First-principles data

Crystal, Case, Method, Remark, "Surface excess stress per side of the slab, parallel to the 5.06 Å cell axis (negative if compressive) [N/m]", Excess stress per surface transverse to the 5.06 Å cell edge (positive values tensile) [N/m], Magnitude of the shear component of the excess stress per face along the 5.06 Å axis [N/m]
"freestanding Hf₀.₅Zr₀.₅O₂ membrane with (001) faces and 2 cation layers, derived from the tetragonal P42/nmc polymorph", "alternating Hf/Zr planes, 2 F substituting for each of 2 O per 26 Å² per side, indexed to a 3.6 × 3.6 × 5.2 Å cell", r²SCAN+rVV10, "not checked against measurements; the film left that phase as it relaxed, and what it became depends on the search", 0.44, -2.41, 0.11
"substrate-free ZrO₂ film with a thickness of 16 cation layers, cut parallel to the (101) plane of the polar Pca21 crystal", "polar axis [001], no adsorbates, faces labeled by the initial (as-cut) polarization direction", r²SCAN+rVV10, "not checked against measurements; the film left that phase as it relaxed, and what it became depends on the search", -4.75, 4.81, 0.06